Simulation summary

| Formula | Symmetry | Functional | Result |
|---|---|---|---|
| ordered PbSi1.5Ge1.5C | R3m, No. 160 | r²SCAN | calculated bandgap energy 0.0 eV |
| WSSe | P-6m2, No. 187 | GFN1-xTB (tight binding) | cell volume per atom 18 Å³ per atom |
| TiSiCSn | Pmm2, No. 25 | r²SCAN | magnetic moment per atom 0.4 μB/atom |
| VTaC2 | R-3m, No. 166 | GGA-PBE | a-axis length 3.078 Å; lattice parameter c 14.89 Å; crystal density 10.44 g/cc; avg. NN distance rNN 2.151 Å; shortest V–neighbor distance in the first coordination shell 2.133 Å; longest center-to-vertex distance in the V coordination polyhedron 2.133 Å |